With r2SCAN meta-GGA, we obtain for an O atom (bonded to 2 Ga; 3.86 Å from the defect) at an O vacancy holding one H (charge -1; as H on metal; the missing O was bonded to 1 In, 1 Ga and 1 Zn; nearest metals Zn at 1.5 Å, Ga at 2.0 Å, In at 2.8 Å, In at 3.2 Å and Ga at 3.3 Å) in melt-quenched amorphous InGaZnO4 (quench rate 270 K/ps) (remark: not checked against measurements; a learned potential made the glass; it may ionize in a larger cell; metals trap two of the electrons, and in HSE06 such forms are almost never as stable as charge +1; without the cell's charged background, about 0.2 eV higher per unit of positive charge; with the core hole its sign may differ) an initial-state contribution to the O 1s binding energy shift from the average over O atoms in the defect-free film of -0.51 eV and an initial-state O 1s core-level binding energy shift relative to the same atom in the defect-free structure of -0.21 eV.